Calculated properties

According to PBEsol on HSE06 geometries, a nitrogen–yttrium defect pair (N_O–Y_Al) in α-aluminum oxide [#167] (charge 0, spin 1/2, about C1 symmetry, nucleus: Y with 5 O at 2.06 to 2.28 Å and 1 N at 2.31 Å, part of the defect, 2.31 Å from the atom with the most spin) has a net spin on the atom (in its Voronoi cell) of 0.027 electrons.
At the DD-PBE0 on HSE06 geometries level, a bismuth atom occupying a hafnium lattice site (Bi_Hf) in monoclinic hafnia (charge 0, spin 1/2, about C1 symmetry, nucleus: Hf with 7 O at 2.03 to 2.24 Å, 3.93 Å from the atom with the most spin) (remark: this charge is never the stable one) shows a net spin on the atom (in its Voronoi cell) of 0.006 electrons.
At the r2SCAN on HSE06 geometries level, a cobalt atom occupying a lanthanum lattice site (Co_La) in hexagonal lanthana [#164] (charge +3, spin 5/2, about Cs symmetry, nucleus: La with 7 O at 2.32 to 2.75 Å, 3.4 Å from the atom with the most spin, mean of 2 alike) (remark: a lower, rearranged state exists) shows a net spin on the atom (in its Voronoi cell) of 0.001 electrons.
According to DD-PBE0 on HSE06 geometries, an antimony–vacancy defect pair (Sb_Ge–V_Ge) in rutile germania [#136] (charge -2, spin 1/2, about C1 symmetry, nucleus: Sb with 6 O at 1.86 to 2.04 Å, part of the defect, 4.44 Å from the atom with the most spin) has a net spin on the atom (in its Voronoi cell) of 0.000 electrons.
According to r2SCAN on HSE06 geometries, a nitrogen–zinc defect pair (N_O–Zn_Sn) in cassiterite (tin dioxide) (charge -2, spin 1/2, about C2v symmetry, nucleus: Sn with 6 O at 2.02 to 2.07 Å, 4.72 Å from the atom with the most spin) has a net spin on the atom (in its Voronoi cell) of -0.001 electrons.
At the r2SCAN on HSE06 geometries level, Ag on Si's site in beta-Si3N4 [P63/m] (charge -2, spin 1/2, about Cs symmetry, nucleus: Si with 4 N at 1.67 to 1.74 Å, 3.06 Å from the atom with the most spin) shows a net spin on the atom (in its Voronoi cell) of 0.009 electrons.
According to PBEsol on HSE06 geometries, a cobalt atom occupying a titanium lattice site (Co_Ti) in anatase (titanium dioxide) (charge 0, spin 1/2, about C2v symmetry, nucleus: Ti with 6 O at 1.94 to 1.96 Å, 3.74 Å from the atom with the most spin, mean of 2 alike) (remark: a lower, rearranged state exists) has a net spin on the atom (in its Voronoi cell) of 0.004 electrons.
At the DD-PBE0 on HSE06 geometries level, La on Hf's site next to a vacancy of O in HfZrO4 [Pc] (polar orthorhombic phase, Hf and Zr in alternate (001) planes, charge -2, spin 1/2, on the O site with 2 Hf and 1 Zr at a mean 2.11 Å, about C1 symmetry, nucleus: Hf with 6 O at 2.06 to 2.27 Å, 3.36 Å from the atom with the most spin) shows a net spin on the atom (in its Voronoi cell) of 0.096 electrons.
According to r2SCAN on HSE06 geometries, a fluorine–titanium defect pair (F_O–Ti_Zr) in monoclinic zirconium dioxide (charge 0, spin 1/2, on the O site with 3 Zr at a mean 2.09 Å, about C1 symmetry, nucleus: Ti with 6 O at 2.03 to 2.27 Å and 1 F at 2.14 Å, part of the defect and with the most spin) has a net spin on the atom (in its Voronoi cell) of 0.874 electrons.
According to PBEsol on HSE06 geometries, a boron–carbon defect pair (B_Si–C_Si) in 3C-silicon carbide (3C polytype, charge 0, spin 1/2, about Cs symmetry, nucleus: Si with 4 C at 1.87 to 1.91 Å, 1.91 Å from the atom with the most spin, mean of 2 alike) has a net spin on the atom (in its Voronoi cell) of 0.011 electrons.
According to PBEsol on HSE06 geometries, a tungsten–zinc defect pair (W_In–Zn_Ga) in IGZO [#10] (Ga and Zn ordered in rows, charge 0, spin 1, on the In site with 6 O at a mean 2.19 Å, about Cs symmetry, nucleus: W with 6 O at 2.02 to 2.14 Å, part of the defect and with the most spin) (remark: sensitive to the k-mesh) has a net spin on the atom (in its Voronoi cell) of 1.298 electrons.
According to PBEsol on HSE06 geometries, a fluorine–hafnium defect pair (F_O–Hf_Y) in bixbyite yttria (charge -1, spin 1/2, on the Y site with 6 O at a mean 2.28 Å, about C1 symmetry, nucleus: Y with 6 O at 2.24 to 2.39 Å, 3.77 Å from the atom with the most spin) has a net spin on the atom (in its Voronoi cell) of 0.139 electrons.
At the r2SCAN on HSE06 geometries level, Bi on Si's site next to C on Si's site in diamond cubic Si [Fd-3m] (charge 0, spin 1/2, about C3v symmetry, nucleus: Si with 4 Si at 2.35 to 2.36 Å, 9.35 Å from the atom with the most spin, mean of 3 alike) shows a net spin on the atom (in its Voronoi cell) of 0.004 electrons.
At the r2SCAN on HSE06 geometries level, a gallium–gallium defect pair (Ga_Si–Ga_Si) in zincblende SiGe (an ordered alloy, charge -1, spin 1/2, about C2v symmetry, nucleus: Ga with 4 Ge at 2.42 to 2.45 Å, part of the defect, 2.44 Å from the atom with the most spin, mean of 2 alike) (remark: the cell is far too small for this state) shows a net spin on the atom (in its Voronoi cell) of 0.042 electrons.
At the PBEsol on HSE06 geometries level, a ruthenium substitutional (Ru_Ge) in germanium-I (at the measured lattice, charge -1, spin 1/2, about C3v symmetry, nucleus: Ge with 1 Ru at 2.37 Å and 3 Ge at 2.45 Å, 2.37 Å from the atom with the most spin) (remark: sensitive to the k-mesh) shows a net spin on the atom (in its Voronoi cell) of 0.061 electrons.
According to PBEsol on HSE06 geometries, a tantalum atom occupying an aluminum lattice site (Ta_Al) in w-aluminum nitride (charge 0, spin 1, about C3v symmetry, nucleus: Al with 4 N at 1.87 to 1.91 Å, 3.31 Å from the atom with the most spin, mean of 3 alike) has a net spin on the atom (in its Voronoi cell) of 0.016 electrons.